DFT results

rutile niobium(IV) oxide (space group P4_2/mnm), at 2.5 GPa by HSE06 -> calculated band gap 0.00 eV [measured: NbO2 (I41/a) at ambient pressure: band gap = 0.88 eV]